Computed values

| Formula | Space group | Case | Theory | Remark | Result |
|---|---|---|---|---|---|
| monoclinic BiSbTe3 | P2/m, #10 | tungsten interstitial defect, alloy with ordered site occupancies | r²SCAN+rVV10 with HSE06 band edges | an unsure finite-size correction; a lower state may be missing; this method missed its lab check on levels | zero phonon line (electron capture at charge +1) 0.32 eV |
| the aqueous cleavage of the Si-Ge bond of SiH2(OH)-GeH3 (a cluster model of SiGe) by acid hydrolysis with H3O⁺ | - | 3 further explicit waters, etchant at 1 mol/L, direct path with no adduct | B3LYP-D4/C-PCM | this method missed its lab check; probably too high, as the hydronium must stay beside the bond; ωB97M-V's barriers for Ge and SiGe are far above those from measured etch rates | Gibbs energy rise at 25 °C (between the two points that set ωB97M-V's barrier) 137.4 kJ/mol |
| aqueous conversion of [Hf(HPO4)(OH)(H2O)4]⁺ (pentagonal bipyramidal, singlet, ligand bound by 2 phosphoryl O, protonated at phosphoryl O) to [Hf(HPO4)(OH)(H2O)5]⁺ (dodecahedral, singlet, ligand bound by 2 phosphoryl O, protonated at phosphoryl O) | - | balanced by liquid water; ligand, in any protonation state: phosphate | LC-ωPBE-D3(BJ)/SMD//B3LYP-D4 with no outer waters | not checked against measurements | standard Gibbs energy change at 25 °C 21.3 kJ/mol |
| hydroxylated α-Al2O3(0001), with 15.3 bridging OH per nm² | - | band of the antisymmetric Mo-F stretch of F bonded to Mo (one mode per cell) at the reacting site after the step O-H* + O-MoF5* → (O)2MoF4* + HF (earlier: MoF6 binds at O-H and loses F as HF), 1.4 nm² cell | rev-vdW-DF2 | not checked against measurements; the product may have lower forms; less sure, as it couples to atoms that were held | infrared intensity (per cell, field normal to the surface) 0.1 km/mol |
| baddeleyite-type hafnia | - | complex of an oxygen vacancy defect and calcium incorporated on the hafnium sublattice, O site surrounded by 3 Hf atoms averaging 2.08 Å away, m_tot(q = 0) = 0 μB, m_tot(q = -1) = 1 μB, q = -1 not in its ground-state configuration | r²SCAN | the host also self-traps holes; such energies were too low in their lab check | vertical emission energy if radiative (hole capture at charge -1) 2.27 eV |
| a single Bi adatom on Re(0001) | - | - | RPBE | the same calculation in r2SCAN+rVV10 missed its lab check on barriers | hopping diffusion barrier in the easiest direction 0.107 eV |
| Al(CH3)2Cp adsorbed on Al/Cu-terminated η2-CuAl(001) (axes b < c < a) | - | - | r²SCAN+rVV10//rev-vdW-DF2 | the same calculation in rev-vdW-DF2 missed its lab check on binding energies | harmonic free energy of adsorption at 10 Pa (200 °C) -0.25 eV; harmonic free energy of adsorption at 10 Pa (300 °C) 0.04 eV; harmonic free energy of adsorption at 10 Pa (400 °C) 0.33 eV |
| amorphous InGaO_x (In/Ga = 2/1) | - | O atom (bonded to 2 In and 1 Ga at 1.85 to 2.14 Å) (the higher in coupling of 2 such), defect-free, melt-quenched sample 4 | r²SCAN with semicore states | such values missed their lab check; a learned potential made the glass | quadrupole coupling C_Q of ¹⁷O 4.84 MHz |
| β-PbF2(111) surface | - | ligand transfer F* + AlCl(CH3)2 → Cl* + AlF(CH3)2, which hands Cl to a top Pb atom (originally bonded to 7 F), surface area of 1.35 nm² per cell | HSE06-D3(BJ)//r²SCAN+rVV10 | r2SCAN+rVV10 missed its lab check on barriers; may include a rearrangement of the surface; no saddle was found; the barrier may be largely the molecule's release from another site | activation barrier (from the adsorbed state) 1.64 eV |
| gaseous Sn(acac)2 | - | name: bis(acetylacetonato)tin | G0W0@ωB97X-D3(BJ)//ωB97X-D3(BJ) | not checked against measurements | binding energy of occupied level 26 (counted from the highest, with levels of like energy grouped) 31.7 eV |
| bare TiN(100) | - | Zr atom (in Cl3Zr; bonded to 3 Cl, and to N of the surface) of the adsorbed product of the step ZrCl4 → ZrCl3* + Cl*, coverage 0.86 per nm² | RPBE ΔSCF on r²SCAN+rVV10 geometries | its lab check passed, but had no case like this; its calibration, in a metal, may not carry over; the product may have lower forms; less sure for a transition metal in a compound | core-level Zr 3d5/2 binding energy (from the Fermi level, calibrated to one measured line) 180.21 eV |
| Hf-doped Zn2SnO4 (P4122) with 6.25% of the Sn sites substituted (7.7×10²⁰ cm⁻³) | - | periodic dopants in the neutral charge state, lattice vectors of the r2SCAN-relaxed undoped host, spin-orbit effects omitted | r²SCAN | not checked against measurements | dopant scattering potential for electrons (rms matrix element times cell volume, between states 0.63 Å⁻¹ apart and 1.11 eV from the band edge) 50 eV Å³ |